First-principles data

Formula, Symmetry, System, Method, Remark, Result, measured
ZnGaAl, "F-43m, No. 216", -, SevenNet-0 (machine-learned potential), -, formation energy 0.0 eV/atom, -
RuPd2Al3, "P4/mmm, No. 123", -, PBEsol+DMFT, -, largest lasting moment of a d shell in the paramagnet 0.046 μB; largest instantaneous moment of a d shell 1.349 μB; mass enhancement of the quasiparticles 1.033, -
CaGa2SiP2N2, Fmm2, -, OFR2, -, formation energy -0.6 eV/atom, -
RbLiSnCl6, "P312, No. 149", pressurized to 3 GPa, PBEsol, without LO-TO splitting, highest zone-center phonon frequency 346 cm-1, -
ScZr2N, Cmmm, -, PET-MAD-S 1.6 (machine-learned potential), -, shear modulus (Hill average) 33.23 GPa; Young's modulus (Hill average) 89.75 GPa; Poisson's ratio (Hill average) 0.350; longitudinal speed of sound in a polycrystal 5.149 km/s; transverse speed of sound in a polycrystal 2.471 km/s; elastic Debye temperature 313.2 K, -
MgPtPdSi, "F-43m, No. 216", -, r²SCAN, -, volume 14 Å³/atom, -
Al5Ge3, P1, -, r²SCAN, doubtful: it relaxed to a cell whose proportions differ from the given one's by over 8%, volume 21 Å³/atom, -
SrGeN2, "I-42d, No. 122", -, DD-r²SCANH, -, computed band gap 4.5 eV, -
CaIrB, P-6m2, -, N12, -, density of states within about 0.2 eV of the Fermi level 0.359 states/eV per atom; mean Fermi velocity 5.649 10⁵ m/s; shear modulus (Hill average) 39.90 GPa; Young's modulus (Hill average) 107.9 GPa; elastic constant C11 232.3 GPa; elastic constant C12 168.1 GPa, -
HfO2, Pca21, at 5 GPa, r²SCAN, -, lattice constant a 5.187 Å; lattice constant b 4.978 Å; lattice constant c 5.000 Å; density 10.83 g/cm³; mean distance to the nearest neighbour 2.044 Å; shortest distance from Hf to its first shell of neighbours 2.016 Å, HfO2 (phase not stated) at ambient pressure: density = 10.2 g/cm³
NiAs-type aluminum phosphide, "P63/mmc, No. 194", -, r²SCAN, -, lowest optical phonon at the zone centre (negative if imaginary) 181.2 cm⁻¹, -
SrZn2P2, P-3m1, -, PBEsol, -, volume 20 Å³/atom, -